Simulation summary

According to AM05, a neutral N vacancy (site 2 of 3) in Al4N3P in Pm (32-atom cell) (remark: doubtful: the moment doesn't fit the electron count, so bands are partly filled on this k-mesh) has a net spin magnetic moment per cell of 0.611 Bohr magnetons and a largest local spin magnetic moment μ_spin of 0.050 Bohr magnetons.